{"formula": "Ni6ZnAl8", "sg": "R-3", "case": "Cd substituting for Al (11-fold site), 1 in 16", "xc": "rMS-RPBEl", "remark": "doubtful: it includes the strain energy of another functional's geometry", "substitution energy [eV]": 1.44}
{"formula": "phenacite-type Ge3N4", "xc": "DFT-r2SCAN", "volume [Å³ per atom]": 12.4}
{"formula": "trigonal Hf2Ni4ZnIn", "sg": "P-3m1", "case": "(10-10)-oriented surface, slab thickness = 7.2 Å", "xc": "DFT-PBEsol", "work function [eV]": 4.07}
{"formula": "monoclinic KRhSeS", "sg": "C2/m", "xc": "SOGGA", "energy of formation [eV per atom]": -0.74}
{"formula": "trigonal La3In2Ge", "sg": "P-3m1", "case": "(10-10)-oriented surface, slab thickness = 14.0 Å", "xc": "DFT-PBEsol", "density of states within about 0.2 eV of the Fermi level [states/eV per atom]": 0.851}
{"formula": "Hf3Zr2C2N3", "sg": "I4mm", "case": "(110) surface, 4.6 Å film", "xc": "DFT-HSE06", "remark": "doubtful: the k-mesh, or the interpolation on it, may be too coarse", "work function [eV]": 2.53}
{"formula": "triclinic Ag3Cu4", "sg": "P1", "case": "neutral Ag-on-Cu antisite (next to 6 Ag and 5 Cu), Cu-rich case, periodic cell with 35 atoms", "xc": "WC", "remark": "doubtful: it includes the strain energy of another functional's geometry", "defect formation energy [eV]": -0.19}
{"formula": "Nb5B2P", "sg": "Fmmm", "case": "C substituting for P, 1 in 4", "xc": "DFT-r2SCAN", "substitution energy [eV]": 3.32}
{"formula": "hexagonal ZrMn6AlInSn4", "sg": "P-6m2", "xc": "PET-OMat-S (machine-learned potential)", "energy of formation [eV per atom]": -0.13}
{"formula": "trigonal YAgSe2", "sg": "P-3m1", "xc": "DFT-PBEsol", "volume [Å³ per atom]": 22.9}
{"formula": "Ag2Au2Sn", "sg": "Cm", "xc": "DFT-r2SCAN", "bulk modulus [GPa]": 93}
{"formula": "hexagonal Tb2O3", "xc": "DFT-PBEsol", "density of states within about 0.2 eV of the Fermi level [states/eV per atom]": 2.530, "spin polarisation near the Fermi level [%]": -100, "largest spin moment on one atom [μB]": 5.814}
{"formula": "orthorhombic CsK2Br3", "sg": "Immm", "case": "(010)-oriented surface, slab thickness = 3.4 Å", "xc": "PET-OMat-S (machine-learned potential)", "surface energy [J/m²]": 0.10}
{"formula": "orthorhombic ZrIrSi", "sg": "Pnma", "case": "(100)-oriented surface, slab thickness = 9.8 Å", "measured": "bulk ZrIrSi (C37 (Co2Si type), Pnma): band gap = 0 eV (a metal, no gap)", "xc": "HISS+SOC", "calculated band gap [eV]": 0.00}
{"formula": "Mn2CoAl", "sg": "P4mm", "case": "Rh substituting for Co, 1 in 8", "xc": "DFT-r2SCAN", "substitution energy [eV]": -0.93}
{"formula": "orthorhombic WSSe", "sg": "Pnnm", "case": "two-dimensional structure, 3 monolayers", "xc": "r²SCAN+D3(BJ)", "remark": "doubtful", "mean electron mass [electron masses]": 0.56}
{"formula": "Ag3Cu7", "sg": "P4/mmm", "case": "(110) surface, 8.0 Å film", "xc": "DFT-r2SCAN", "mean distance to the nearest neighbour [Å]": 2.503, "distance between the film's outermost nuclei [Å]": 6.182, "shortest distance between two atoms [Å]": 2.393}
{"formula": "rhombohedral ScMoO2", "sg": "R-3m", "xc": "DFT-HSE06", "remark": "doubtful: it includes the strain energy of another functional's geometry", "energy of formation [eV per atom]": -2.11}
{"formula": "Sc4PdGa3", "sg": "Pmm2", "case": "neutral C interstitial, 32-atom cell", "xc": "rev-vdW-DF2", "density of states within about 0.4 eV of the Fermi level [states/eV per atom]": 0.738}
{"formula": "orthorhombic Ga5NPAs3", "sg": "Imm2", "case": "(100)-oriented surface, slab thickness = 7.6 Å", "xc": "DFT-PBEsol", "ionization potential [eV]": 4.80}
{"formula": "tetragonal YFeIrSi2", "sg": "I-4m2", "case": "Mn substitutional on Fe, 1/5 substitution", "xc": "DFT-HSE06", "density of states within about 0.4 eV of the Fermi level [states/eV per atom]": 0.285, "spin polarisation near the Fermi level [%]": -13.96, "net spin moment of the cell [μB]": 4.6, "largest spin moment on one atom [μB]": 3.692}
{"formula": "B1 MgO", "case": "Ga substitutional on Mg, 6.25% Ga substitution", "xc": "LDA+SOC", "remark": "doubtful: the moment doesn't fit the electron count, so bands are partly filled on this k-mesh", "net spin moment of the cell [μB]": 0.584, "largest spin moment on one atom [μB]": 0.219, "largest orbital moment on one atom, in size [μB]": 0.000}
{"formula": "tetragonal BaAgIn6", "sg": "P4/mmm", "case": "Pt substitutional on Ag, 1/4 substitution", "xc": "DFT-PBEsol", "remark": "doubtful", "substitution energy [eV]": -1.07}
{"formula": "trigonal Li2BaSrBi2", "sg": "P-3m1", "case": "(11-20)-oriented surface, slab thickness = 9.9 Å", "xc": "DFT (LDA)", "electron affinity [eV]": 2.44}